A vacancy–H defect pair (V(O)–Hᵢ) in rutile stannic oxide (charge +1, atom: Sn with 5 O at 2.03 to 2.06 Å and 1 H at 2.12 Å, 2.1 Å from the defect) was studied in HSE06 ΔSCF on r2SCAN geometries (remark: such values missed their lab check, which had only other elements; the H fills the vacancy), where its Sn 3d XPS chemical shift relative to the defect-free host equals 0.62 eV.